## Fr2AgInF6 (Fm-3m)
HSEsol results
V/N: 19 Å3/atom

## LiPtSn2 (R-3m), no spin
r²SCAN results
V/N: 22 Å3/atom